1. Mg12Pd6Ga (R-3): DFT (r2SCAN) magnitude of e²qQ/h at the Ga site 1.36 MHz, highest ν<sub>NQR</sub>(Ga) 0.680 MHz
2. Ir1 N1 Ti3 (Imma): DFT (r2SCAN) E<sub>f</sub> -1.3 eV atom⁻¹
3. CdAl4S7 (Pmn21): r²SCAN+rVV10 shifted to the HSE06 gap refractive index in the long-wavelength limit 2.06, ion-clamped dielectric constant 4.25, refractive index at 589 nm 2.13, optical birefringence (λ → ∞) 0.080, birefringence value (Δn) at λ = 589 nm 0.096, Abbe's number 21
4. Au1 Hf1 Ir1 Sc1 (P4mm): DFT (r2SCAN) Re(ε) at 633 nm -5.1, dielectric loss factor ε″ at 633 nm wavelength 9.7
5. Bi2 K2 Pd1 (Cmcm): r²SCAN+rVV10 bulk-to-shear modulus ratio 1.87, longitudinal acoustic velocity 2.38 km s⁻¹, transverse speed of sound 1.33 km s⁻¹, average elastic wave velocity v<sub>m</sub> 1.48 km s⁻¹, T<sub>D</sub> 137 K, κ<sub>L</sub>,min 0.27 W m-1 K-1
6. Au2 Ca1 Ga4 Pd1 (R-3m): DFT (r2SCAN) unscreened Drude plasma energy 6.45 eV, minimum unscreened ħω_p over polarizations 2.63 eV, lowest bulk plasmon energy 12.31 eV, plasmonic figure of merit −ε′/ε″ at 633 nm 0.49, total solar absorptance of an opaque surface 27 %, fraction of daylight transmitted by a 10-nm-thick film 20 %
7. Li2 P1 Pd3 (R-3m): DFT (r2SCAN) shortest Pd–P bond length 2.38 Å, minimum Li–Li interatomic distance 2.68 Å
8. Sr2PtIrO6 (C2/m): DFT (r2SCAN) shear modulus 44.9 GPa, Young modulus 121 GPa, Poisson's ratio 0.35, crystal density 8.05 g/cc, K 126 GPa, elastic anisotropy (universal index) 2.7